At the r²SCAN level, N on O's site next to N on O's site in α-Al2O3 (R-3c) (in its lowest form at each charge) (remark: the supercell may bias an open shell's anisotropy; not checked against measurements) shows a dΔE_f/dε for (001) in-plane biaxial strain (positive in tension), q = +2, ε$_F$ = 0 at the VBM of -94 meV/%, a strain derivative of the defect formation energy for uniaxial stress along [100] (tensile strain positive), charge state +2, E$_F$ at the VBM, minimum over defect orientations of -62 meV/% and an upper limit over orientations of the formation energy vs. tensile strain slope, uniaxial stress along [100], charge +2, Fermi energy at the valence band edge of -16 meV/%.
According to HSE06, N on O's site next to Si on Hf's site in monoclinic HfO2 (P21/c) (in its lowest form at each charge) (remark: the supercell may bias an open shell's anisotropy; not checked against measurements) has a dΔE_f/dε for (001) in-plane biaxial strain (positive in tension), q = +2, ε$_F$ = 0 at the VBM of 49 meV/% and a dE_f/dε (uniaxial stress ∥ [100], tensile ε > 0, q = +2, E$_F$ = E$_{VBM}$) of 64 meV/%.
According to r²SCAN, the V$_\text{Ga}$ defect in indium gallium zinc oxide InGaZnO$_4$ (P2/m, monoclinic) (with its cations ordered, in its lowest form at each charge) (remark: a doubtful state; the supercell may bias an open shell's anisotropy; not checked against measurements) has a dE_f/dε for biaxial strain in the (001) plane, tension positive, q = 0 of -137 meV/% and a ∂E$_{form}$/∂ε for [100] uniaxial loading with free lateral relaxation, tensile strain positive, charge 0 of -48 meV/%.